Computed values

## Sn4Au3RhBa2 (P-4m2)
r2SCAN meta-GGA results
ρλ along the worst axis: 47.6 ×10⁻¹⁶ Ω m²

## Mg4SrSi2 (P42/mnm)
r2SCAN meta-GGA results
ρλ along the worst axis: 31.7 ×10⁻¹⁶ Ω m²

## GaIn4Hf2 (P4/mbm)
r2SCAN meta-GGA results
ρλ along the worst axis: 51.0 ×10⁻¹⁶ Ω m²

## SnMo3V4 (P4/mmm)
r2SCAN meta-GGA results
ρλ along the worst axis: 24.2 ×10⁻¹⁶ Ω m²

## Y6Ge2AsS3 (C2/m)
r2SCAN meta-GGA results
ρλ along the worst axis: 45.7 ×10⁻¹⁶ Ω m²

## Sc2MnZnC (P4/mmm)
r2SCAN meta-GGA results
ρλ along the worst axis: 19.7 ×10⁻¹⁶ Ω m²

## IrSrSb (C2/m)
r2SCAN+rVV10 results
ρλ along the worst axis: 51.0 ×10⁻¹⁶ Ω m²

## Ni3ScSi2 (C2/m)
r2SCAN meta-GGA results
ρλ along the worst axis: 25.9 ×10⁻¹⁶ Ω m²
degree of transport spin polarisation: 4 %

## GaFe14Si (P4/mmm)
r2SCAN meta-GGA results
ρλ along the worst axis: 21.8 ×10⁻¹⁶ Ω m²
degree of transport spin polarisation: 56 %

## Ga4Pd7Y3 (C2/m)
r2SCAN meta-GGA results
ρλ along the worst axis: 32.2 ×10⁻¹⁶ Ω m²

## Pd8MnV2 (C2/m)
r2SCAN meta-GGA results
ρλ along the worst axis: 21.4 ×10⁻¹⁶ Ω m²
degree of transport spin polarisation: 46 %

## AuRh5Sc6 (Cmmm)
r2SCAN meta-GGA results
ρλ along the worst axis: 13.9 ×10⁻¹⁶ Ω m²

## EuIrGe2 (Cmcm)
r2SCAN meta-GGA results
ρλ along the worst axis: 26.3 ×10⁻¹⁶ Ω m²

## CoTi5Sb2 (I4/mcm)
r2SCAN meta-GGA results
ρλ along the worst axis: 26.7 ×10⁻¹⁶ Ω m²
degree of transport spin polarisation: 7 %

## SnPd9Mg2 (I4mm)
r2SCAN meta-GGA results
ρλ along the worst axis: 18.6 ×10⁻¹⁶ Ω m²

## AlNi2Lu2 (Immm)
r2SCAN meta-GGA results
ρλ along the worst axis: 27.6 ×10⁻¹⁶ Ω m²

## Ga5V2 (P4/mbm)
r2SCAN meta-GGA results
ρλ along the worst axis: 93.7 ×10⁻¹⁶ Ω m²

## AlFe2La2 (P4/mbm)
r2SCAN meta-GGA results
ρλ along the worst axis: 19.4 ×10⁻¹⁶ Ω m²
degree of transport spin polarisation: 23 %

## Pt5VP (P4/mmm)
r2SCAN meta-GGA results
ρλ along the worst axis: 28.7 ×10⁻¹⁶ Ω m²
degree of transport spin polarisation: 14 %

## FeLa2C2 (C2/m)
r2SCAN meta-GGA results
ρλ along the worst axis: 76.1 ×10⁻¹⁶ Ω m²

## Al9FeMg3Si5 (P-62m)
r2SCAN meta-GGA results
ρλ along the worst axis: 30.5 ×10⁻¹⁶ Ω m²

## Ni2Co (I41/amd)
r2SCAN meta-GGA results
ρλ along the worst axis: 9.49 ×10⁻¹⁶ Ω m²
degree of transport spin polarisation: 65 %

## Pt2Ni3Co2 (C2/m)
r2SCAN meta-GGA results
ρλ along the worst axis: 11.1 ×10⁻¹⁶ Ω m²
degree of transport spin polarisation: 44 %

## PtPd5Ti6 (Cmmm)
r2SCAN meta-GGA results
ρλ along the worst axis: 10.7 ×10⁻¹⁶ Ω m²